First-principles data

Crystal, Space group, Case, Method, Remark, Result
trigonal yttrium oxyfluoride, -, biaxially strained by -1.2% in the (0001) plane, GGA-PBEsol, -, hole eff. mass (directional harmonic avg.) 2.828 m0; E(ε) − E(0) 3.821 meV per atom; direction-averaged in-plane stress σip (positive for tension) -3.146 GPa
Zn₂SnGeO₆, R3, -, r²SCAN, -, hole eff. mass (directional harmonic avg.) 2.385 m0
Ga₃PAs₂, Pmm2, biaxially strained by +2% in the (100) plane, LDA, -, hole eff. mass (directional harmonic avg.) 0.073 m0
HfZrTi₂O₈, P2, "under uniaxial strain of +1.5% in the [010] direction, other dimensions fixed", r²SCAN, -, hole eff. mass (directional harmonic avg.) 1.588 m0
zinc-blende aluminum phosphide, -, biaxially strained by +1.6% in the (110) plane, GGA-PBEsol, -, hole eff. mass (directional harmonic avg.) 0.340 m0; E(ε) − E(0) 5.671 meV per atom; direction-averaged in-plane stress σip (positive for tension) 2.750 GPa
magnesium oxide, Fm-3m, -, rSCAN, -, hole eff. mass (directional harmonic avg.) 0.879 m0
zirconia, P4₂/nmc, at the lattice parameters of SnO₂, LDA, -, hole eff. mass (directional harmonic avg.) 1.176 m0
Li4Br3Cl, Pm-3m, +1.12% shear strain between [001] and [110], GGA-PBEsol, -, hole eff. mass (directional harmonic avg.) 0.937 m0; E(ε) − E(0) 0.157 meV per atom; τ 0.233 GPa
HfPtS4, P2/m, -, PBE+D3(BJ), -, hole eff. mass (directional harmonic avg.) 0.573 m0
Mg₃Hg₃Se₅S, Cm, "+1.5% (001) biaxial strain, out-of-plane dimension fixed", GGA-PBE, doubtful: the gap is so narrow that the bands may be inverted, hole eff. mass (directional harmonic avg.) 0.122 m0
CaTlInN₂, Cm, -, GGA-PBEsol, doubtful: the gap is so narrow that the bands may be inverted, hole eff. mass (directional harmonic avg.) 0.531 m0
Hf₂ZrGeO₈, P2/m, -, GGA-PBEsol, -, hole eff. mass (directional harmonic avg.) 1.875 m0
InY₂AlN₄, P3m1, "+1% (0001) biaxial strain, out-of-plane dimension fixed", LDA, doubtful, hole eff. mass (directional harmonic avg.) 1.855 m0
YInGa₂O₆, R3, -, GGA-PBEsol, -, hole eff. mass (directional harmonic avg.) 1.928 m0
lead zirconate, Amm2, +1% uniaxial strain parallel to [010], GGA-PBE, -, "hole eff. mass (directional harmonic avg.) 0.622 m0; E(ε) − E(0) 0.727 meV per atom; uniaxial stress (+ tensile, − compressive) 1.693 GPa"
NaLiS₂, P3m1, biaxially strained by +1.5% in the (0001) plane, rSCAN, -, hole eff. mass (directional harmonic avg.) 1.533 m0
Zn₂STe, R3m, biaxially strained by +1.6% in the (0001) plane, PBE+D3, -, hole eff. mass (directional harmonic avg.) 0.190 m0; E(ε) − E(0) 4.381 meV per atom; direction-averaged in-plane stress σip (positive for tension) 1.783 GPa
Sc2GaAlO6, Cm, -, LAK, doubtful, hole eff. mass (directional harmonic avg.) 6.223 m0
tin disulfide, I4/m, -, GGA-PBEsol, doubtful: the gap is so narrow that the bands may be inverted, hole eff. mass (directional harmonic avg.) 0.704 m0
GaAl₄As₅, I-4, at the lattice parameters of GaAl₄P₅, AM05, -, hole eff. mass (directional harmonic avg.) 0.244 m0
WSeS, P-6m2, +1.2% biaxial strain in the (0001) plane, LDA, -, hole eff. mass (directional harmonic avg.) 0.693 m0
SnSi₅Ge₆, Cm, +1% uniaxial strain parallel to [010], GFN1-xTB (tight binding), doubtful: the gap is so narrow that the bands may be inverted, hole eff. mass (directional harmonic avg.) 0.195 m0
Cu₂InGaO₄, P-3m1, -, WC, doubtful, hole eff. mass (directional harmonic avg.) 2.957 m0
AgScF4, R-3m, on the lattice of NaScF4, LDA, -, hole eff. mass (directional harmonic avg.) 2.558 m0
Ca₂BiTaO₆, Pmm2, -, rev-vdW-DF2, -, hole eff. mass (directional harmonic avg.) 1.242 m0
In2SeS, P-6m2, -, r²SCAN+rVV10, -, hole eff. mass (directional harmonic avg.) 0.256 m0
Ga₄ScAlN₆, Cm, -1.2% uniaxial strain parallel to [001], GGA-PBE, doubtful, hole eff. mass (directional harmonic avg.) 0.752 m0
LiInO2, I41/amd, +1.5% biaxial strain in the (001) plane, PBEsol+D3(BJ), doubtful, hole eff. mass (directional harmonic avg.) 1.335 m0
half-Heusler ScPdSb, F-43m, -, GGA-PBE, doubtful: the gap is so narrow that the bands may be inverted, hole eff. mass (directional harmonic avg.) 0.293 m0
matlockite-type lanthanum oxychloride, -, -, PBE+D3(BJ), doubtful, hole eff. mass (directional harmonic avg.) 1.079 m0
Ga₅AlP₆, Cm, biaxially strained by -2% in the (001) plane, GGA-PBE, -, hole eff. mass (directional harmonic avg.) 0.251 m0
LaBiSc₂O₆, P-3m1, -, r²SCAN, -, hole eff. mass (directional harmonic avg.) 1.595 m0